First-principles data

a-SiO₂ slab with 4.1 surface OH per nm², W(CO)6 adsorbed on a full inhibitor layer of (dimethylamino)trimethylsilane (bound by SiMe3(NMe2) + H* → SiC3H9* + C2H7N; 2.8 per nm²), 1.45 nm² supercell by rev-vdW-DF2//r²SCAN+rVV10 (remark: not checked against measurements; one patch of a glass that a learned potential made; the slab has a lower form) → molecular adsorption energy (negative if bound) -0.47 eV